Calculated properties

thermal ALD of NiSi on Ni/Si-terminated NiSi(010) (axes b < a < c) from Ni(iPr-amd)2, then SiH2I2, doses: 10 Pa for 2 s then 100 Pa for 10 s, with 5 s purges, iPr-amd: N,N'-diisopropylacetamidinate
functional: a mean-field microkinetic model on optB88-vdW//rev-vdW-DF2 (worse than guessing on published processes)
remark: this model missed its lab check; growth from the precursor alone may be false; the precursor already loosens a ligand as it lands; the model has no sink for the precursor's carbon, so any that stays limits growth; some by-products' volatility is assumed; saturation is unsure, as dense layers rebuild the surface; no growth of NiSi, with solid C favoured; that may be false, as this functional puts deposition too far uphill
net Ni growth per cycle (200 °C): 0.00 atoms/nm²
net Si growth per cycle (200 °C): 0.00 atoms/nm²